DFT results

According to DFT-PBEsol, a neutral H interstitial in MoSi2-type Hf2Cu (I4/mmm) (under -0.8% of biaxial strain in the (001) plane, 27-atom cell, Cu-rich) has a defect formation enthalpy ΔH_f of -0.47 eV.
At the DFT-PBEsol level, a neutral Hf vacancy (next to 3 C and 3 N) in Hf3Ti3C2N4 (Cm) (36-atom cell, from the pure elements) shows a defect formation enthalpy ΔH_f of 5.20 eV.